Computed values

Q: What does r²SCAN give for the (102) face of SrCa₃Cu [P2₁/m, #11]?
A: The surface energy is 0.42 J/m2.

Task: estimate the r2SCAN+rVV10 result for the (0001) surface of Li3Ag3Sn [P63/m].
Answer: surface energy 0.89 J/m2

Task: estimate the r²SCAN result for the (110) surface of PdGe2Si21O48 [C2] (remark: may be polar).
Answer: surface energy 1.71 J/m2

Task: estimate the r2SCAN+U result for the (31-1) surface of Cu2Ge3O8 [C2/m].
Answer: surface energy 0.81 J/m2